Computed values

Crystal; Space group; Case; Functional; Remark; Result
surface reaction CoCl2(ads) + Al(ads) → AlCl(ads) + CoCl(ads) on Al/Co-terminated CoAl(110); -; -; harmonic transition-state theory on RPBE//rev-vdW-DF2; "the program warned about an electronic state; the saddle is only one stage's, and another may be higher; DFT didn't follow the whole path"; log10 of the backward rate constant in site⁻¹ s⁻¹ at 300 °C and unit coverages -3.1
the reaction HfHN* → HfH* + N* on Hf/N-terminated HfN(100); -; -; optB88-vdW//rev-vdW-DF2; "this method puts whole depositions too far uphill; the program warned about an electronic state"; surface reaction energy ΔE, each adsorbate in its own cell 2.80 eV
excess Rh atom in non-crystalline Si3N4; -; net charge -1, Fermi energy at midgap, cell average over ground-state sites; PBEsol on r2SCAN geometries; "not checked against measurements; a learned potential made the glass; the guest binds to a flaw of the glass in some cells; this method may prefer other sites"; "insertion energy relative to bulk Rh 1.58 eV; incorporation energy relative to an isolated Rh atom -5.09 eV"
HfO2/SiO2/Si(110); -; "interstitial H (charge +1; 1.0 Å into the amorphous HfO2 from the SiO2/HfO2 interface nearest the channel's lower face; nearest its centre are H at 0.0 Å, O at 1.0 Å and O at 1.9 Å) in a stack"; PBEsol on HSE06 geometries; "atoms' shifts narrowly missed their lab check; one small model of the interface"; "defect-induced initial-state O 1s binding-energy shift for one atom 3.1 Å from the defect center (lower-valued of 2 site types at that distance) 0.21 eV; initial-state O 1s BE shift due to the defect for the atom with the higher of 2 distinct values 3.1 Å from its center 0.27 eV; initial-state contribution to the defect-induced O 1s binding-energy shift of an atom 3.2 Å from the defect's center 0.21 eV; initial-state contribution to the defect-induced Si 2p binding-energy shift of an atom 3.4 Å from the defect's center 0.19 eV"
cubic copper; Fm-3m, cubic; W-O pair (W on Cu's site and interstitial O), 108-site supercell, pair separation 3.11 Å, 3 common host neighbors, O coordinated by 6 Cu; PBEsol on rescaled r2SCAN geometries; not checked against measurements; E_bind (> 0 attractive, < 0 repulsive) -0.183 eV
amorphous phase of In-Ga-Zn-O with 2:2:1 cation stoichiometry; -; "O atom (bonded to 2 In and 1 Zn; 1.62 Å from the defect) at interstitial H (charge -1; as a hydroxyl; nearest metals Ga at 2.3 Å, In at 2.5 Å, In at 2.7 Å, In at 2.9 Å and Zn at 3.2 Å)"; LAK on r2SCAN geometries; "such values missed their lab check; a learned potential made the glass; metals trap two of the electrons, and in HSE06 such forms are almost never as stable as charge +1"; ¹⁷O quadrupole coupling C_Q (eQV_zz/h) 4.00 MHz
orthorhombic ordered Hf0.5Zr0.5O2; Cmmm, orthorhombic; W incorporated on the Zr sublattice; r²SCAN; -; "tungsten Bader net charge at a total defect charge of +2 3.21 e; tungsten Bader net charge at a total defect charge of +1 2.85 e; tungsten Bader net charge at a total defect charge of 0 2.49 e; tungsten Bader net charge at a total defect charge of -1 2.09 e"
Y2BiO2; I4/mmm; r2SCAN structure; r2SCAN + spin-orbit coupling; -; "areal ballistic conductance for transport normal to the (001) plane 0.0216 ×10¹⁵ S/m²; areal ballistic conductance for transport normal to the (100) plane 0.284 ×10¹⁵ S/m²; areal ballistic conductance for transport normal to the (110) plane 0.349 ×10¹⁵ S/m²; areal ballistic conductance for transport normal to the (101) plane 0.273 ×10¹⁵ S/m²; areal ballistic conductance for transport normal to the (111) plane 0.342 ×10¹⁵ S/m²"
RuOF4* + Si* -> RuOF3* + SiF* on Ru (0001); -; -; optB88-vdW//rev-vdW-DF2; the same calculation in rev-vdW-DF2 missed its lab check; energy barrier measured from the isolated adsorbed reactants 0.41 eV
Mg at the Σ5 (001) twist grain boundary in fcc Rh; -; one solute atom per 0.72 nm²; RPBE; the same calculation in r2SCAN missed its lab check; min E_seg vs. substitutional solute in bulk Rh (E_seg < 0: segregation favored) -0.44 eV
amorphous Ga2O3; -; "O atom (neighbours Ga at 1.84 Å (which has 4 O), Ga at 1.85 Å (4 O), Ga at 2.09 Å (4 O); 2.84 Å from the defect) at an O vacancy holding one H (charge 0; as H on metal; the missing O was bonded to 3 Ga; nearest metals Ga at 1.8 Å, Ga at 1.8 Å, Ga at 2.5 Å, Ga at 3.1 Å and Ga at 3.4 Å)"; HSE06 on r2SCAN geometries; "a learned potential made the glass; this form is never the stable one in HSE06"; "Ns↑ − Ns↓ in the atom's PAW sphere 0.011 electrons; atomic p spin population (PAW sphere) 0.050 electrons"
amorphous Si3N4 with 4.3 NH2 and 4.3 NH per nm², carrying the product of N-H* + Ru(EtCp)(dmpd) → N-Ru(EtCp)* + Hdmpd; -; reaction Ru(EtCp)* + H2 → RuH(EtCp)* + H* (with that H on an atom that held the fragment), 1.16 nm² cell, gas at 10 Pa; transition-state theory on r2SCAN+rVV10; "not checked against measurements; a higher saddle may lie on the way; an unconfirmed saddle; from a constrained structure, not a true saddle; its edge-sharing tetrahedra may be unusually reactive; one patch of a glass that a learned potential made; the precursor's own reaction is doubtful; the reference surface relaxed to a lower form; the slab has a lower form"; log kb (base 10, backward reaction, s⁻¹) at 250 °C 5.4
gas-phase dissociation AlMe2(nBu) → AlMe2 + nBu; -; -; r2SCAN-D4//ωB97X-D3(BJ); not checked against measurements; energy required to break the bond at T = 0 K 3.05 eV
an isolated pair of neutral Ar and Br atoms; -; lowest electronic state found, head-on collision, by centre-of-mass energy; scalar-relativistic Hartree-Fock; not checked against measurements; "closest-approach distance at 1 eV 2.472 Å; closest-approach distance at 3 eV 2.121 Å; closest-approach distance at 10 eV 1.737 Å; closest-approach distance at 30 eV 1.379 Å; closest-approach distance at 100 eV 1.063 Å; closest-approach distance at 300 eV 0.783 Å"
the gas-phase dissociative electron attachment e⁻ + Ru(CO)4(thf) → Ru(CO)4⁻ + THF; -; thf: tetrahydrofuran; PBE0-D3(BJ)//ωB97X-D3(BJ); not checked against measurements; 0 K thermochemical threshold energy -1.33 eV
wurtzite ZnO with Na on 8.33% of the cation sites and In on 8.33% of the cation sites; -; stress-free, one quasi-random Zn40Na4In4O48 cell; r2SCAN+rVV10; -; "O effective coordination number 3.8; average bond length of O 1.986 Å"